DFT results

Within DFT-PBEsol, HfPTe (No. 71) is found to have a Debye temperature from elastic constants of 297.4 K. Within DFT-PBEsol, La2Pd2Au3 (No. 12) is found to have a Debye temperature from elastic constants of 187.7 K. Within DFT-PBEsol, VPtGa (No. 107) is found to have a Debye temperature from elastic constants of 356.6 K. Ca12SnSi3O4 (No. 229) was studied in DFT-PBEsol, where its Debye temperature from elastic constants equals 497.3 K.